Calculated properties

BiAuO$_3$ (Cmcm, No. 63) by DFT (r2SCAN) -> energy above the convex hull 111 meV per atom, cohesive energy E$_c$ 3.49 eV atom⁻¹, crystallographic density D$_x$ 9.97 g cm⁻³, spin-orbit-corrected formation energy per atom -0.569 eV atom⁻¹
Ag$_5$Au$_6$Ge (Immm, No. 71) by DFT (r2SCAN) -> 450 nm reflectance 54 %, 550 nm reflectance 72 %, 633 nm reflectance 78 %, 650 nm reflectance 79 %